First-principles data

a Si dangling bond (backed by three O) near the interface of SiO2 on Si(001), 3.1 Å into the amorphous SiO2 from interface 1 by TASK (remark: one site in one model; shallow levels aren't counted) -> most stable charge state over the full Si bandgap 0.00 e
Si28B6P4O75 glass (a borophosphosilicate with Si, B and P in the atomic proportions 14:3:2), reaction Si-O + NH3 → Si-NH2 + H-O of one molecule with one Si-O bond, for one reaction site picked to give a low-energy transition state, where O joining 1 P and 1 Si at 151° is displaced from Si bonded to 4 O, breaking a 1.63 Å bond by rev-vdW-DF2 on r2SCAN+rVV10 geometries (remark: not checked against measurements; the glass is a bond-switching model) -> encounter complex energy relative to the infinitely separated molecule and glass -0.52 eV
bixbyite indium oxide, carbon-on-oxygen substitution adjacent to a carbon-on-oxygen substitution, charge +2, atom: In with 4 O at 2.10 to 2.15 Å and 2 C at 2.27 Å, 2.3 Å from the defect by r²SCAN -> net Bader charge on In in the ground state 1.79 e, In Bader charge variation ΔQ with respect to the perfect lattice -0.14 e
metal–ferroelectric–metal stack (P4mm KNbO3 (001) film, CoAl (001) electrodes with Co termination, short-circuited), 17 cation layers, NbO2-terminated, CsCl-type CoAl strained to match the film, abrupt interfaces, single domain by PBEsol with a finer k-mesh on r2SCAN+rVV10 geometries (remark: the same calculation in HSE06 missed its lab check; sensitive to the k-mesh; carriers spilled into the film in r2SCAN+rVV10, so barriers and fields reflect a pinned band edge, not the interface) -> electron injection barrier at the electrode from which the polarization points away 0.30 eV, electron barrier Φe at the interface with positive bound polarization charge -0.25 eV, φBp at the interface where P points from the electrode into the film 1.24 eV, p-type SBH (polarization into the interface) 1.80 eV
amorphous InGaZnO4 with a low mass density of 5.24 g cm⁻³, Zn atom (with a share of the trapped electrons; neighbours O at 1.92 and 1.94 Å; nearest metal Ga at 2.55 Å; 1.4 Å from the defect) at an O vacancy (charge 0; the missing O was bonded to 1 Ga and 2 Zn; nearest metals Zn at 1.4 Å, Zn at 1.6 Å, Ga at 1.6 Å, Zn at 3.5 Å and Ga at 3.6 Å) by LAK on r2SCAN geometries (remark: such values missed their lab check; a learned potential made the glass) -> ⁶⁷Zn quadrupole coupling C_Q (eQV_zz/h) 44.6 MHz, asymmetry parameter of the nuclear quadrupole interaction 0.20
gaseous Rh(NO), name: nitrosylrhodium by binary-encounter-Bethe (BEB) theory on Hartree-Fock orbitals with an ωB97M-V threshold (remark: not checked against measurements; its ionization threshold is unsure; Hartree-Fock's electronic state may differ from DFT's) -> total electron ionization cross section at 50 eV 8.66 Å², total electron ionization cross section at 70 eV 9.25 Å², total electron ionization cross section at 100 eV 9.24 Å², total electron ionization cross section at 200 eV 7.75 Å², total electron ionization cross section at 500 eV 4.79 Å², total electron ionization cross section at 1000 eV 2.97 Å²
α-cristobalite SiO2 (101) with silanol number αOH = 4.9 nm⁻² (single silanols), surface O atom (bonded to H and Si, and to Hf of the adsorbate; level with the adsorbate-free surface's top heavy atom) beside the adsorbed product of the step O-HfCl3* + O → O-HfOCl2* + Cl (earlier: HfCl4 binds at O-H and loses Cl as HCl), adsorption density 0.61 nm⁻² by r2SCAN ΔSCF on r2SCAN+rVV10 geometries (remark: its lab check passed, but had no case like this; the product may have lower forms) -> BE(O 1s) relative to E_vac of the surface prior to adsorption (single-line experimental calibration) 539.93 eV, XPS chemical shift of O 1s from the substrate component 1.96 eV, ΔBE_initial(O 1s) vs. substrate peak 1.87 eV, final-state contribution to the O 1s core-level shift relative to the substrate peak 0.09 eV
dissociation of adsorbed COOH into adsorbed COH and O on Mo(111) by RPBE//rev-vdW-DF2 -> reaction barrier measured from the adsorbed reactant 1.19 eV
RuAl [Pm-3m], in shear on (110) along [1-10], other stresses relaxed by PBEsol -> τ_true(γ = 21%) 17.3 GPa, τ_true(γ = 22.3%) 17.8 GPa, τ_true(γ = 23.4%) 17.6 GPa, τ_true(γ = 24.5%) 16.9 GPa
reaction of adsorbed N,N'-diisopropylacetamidinate with adsorbed CH3CH2OH to give adsorbed N,N'-diisopropylacetamidine and adsorbed CH3CH2O on Cu(111), HiPr-amd: N,N'-diisopropylacetamidine, iPr-amd: N,N'-diisopropylacetamidinate by r2SCAN+rVV10//rev-vdW-DF2 (remark: the same calculation in rev-vdW-DF2 missed its lab check) -> activation energy Ea (reference: reactants adsorbed separately) 0.04 eV
regular Al-O bond near the a-Al2O3/a-InGaZnO4 interface, 0.3 Å into the amorphous InGaZnO4 from interface 1, total charge 0, reaction: among the atoms of Al-O + HF, a step that breaks In-O, In-O, In-O, In-O, In-O, O-Al and O-H and forms In-F, In-O, In-O, In-O, In-O, O-Al and O-H by HISS (remark: one path at one site in one model; a more direct path may be much lower; may include a change elsewhere in the stack; not checked against measurements) -> Ea,fwd 1.97 eV, reverse energy barrier 1.80 eV
(100)-oriented orthorhombic HfO2 on amorphous SiO2, O atom (bonded to 2 Si at 1.67 to 1.71 Å and 2 Hf at 2.47 to 2.52 Å; 0.3 Å into the amorphous SiO2 from the interface) in a stack by PBEsol ΔSCF on HSE06 geometries (remark: atoms' shifts narrowly missed their lab check; one small model of the interface; includes this model's interface dipole) -> O 1s XPS chemical shift referenced to the mean line in the interior of the orthorhombic HfO2 2.38 eV, initial-state part of the O 1s shift (relative to the mean line inside the orthorhombic HfO2) 1.44 eV, final-state (screening) part of the O 1s shift (relative to the mean line inside the orthorhombic HfO2) 0.94 eV
gallium arsenide (GaAs) [F-43m, cubic], [111] tensile deformation with full transverse and shear relaxation by r²SCAN (remark: this method missed its lab check) -> ideal strength in tension (first peak of the true stress vs. strain curve) 13.1 GPa, ideal strength to Young's modulus ratio 0.094
the reaction SiI3OCH(CH2N(CH3)2)(CH3)* → dmap* + SiI3* on Si-terminated NiSi2(111), dmap: 1-dimethylamino-2-propoxide by harmonic transition-state theory on RPBE//rev-vdW-DF2 (remark: only an estimate, as no saddle converged; the reactant is unbound in this method, so this means little) -> lg(k_fwd/s⁻¹) at 200 °C 7.6, lg(k_fwd/s⁻¹) at 300 °C 8.6, lg(k_fwd/s⁻¹) at 400 °C 9.2
β-gallium oxide [C2/m, monoclinic], indium-on-gallium substitution, octahedral Ga position, charge q = 0, defect density 1e20 cm⁻³, isotropic average by PBEsol (partly with r2SCAN force constants) + T-matrix and Boltzmann transport (remark: the same calculation in r2SCAN missed its lab check; probably a little high, from the phonon mesh) -> loss of lattice thermal conductivity (LTC) at 300 K 9.0 %, 1/κ_defective − 1/κ_pristine at 300 K 5.9 m K/kW
CH4 on β-Mo2N(001) with both Mo and N atoms in the terminating layer by RPBE//rev-vdW-DF2 (remark: the same calculation in rev-vdW-DF2 missed its lab check) -> energy of adsorption (negative = exothermic) 0.19 eV